Compound, Space group, Functional, Result
Be4WO7, F-43m, r2SCAN, lattice thermal conductivity in its best direction at 300 K by the Boltzmann equation in r2SCAN 41.99 W/(m K)
monoclinic InAsTe3(001) surface, "P21/m, monoclinic", r2SCAN, ionization potential 5.33 eV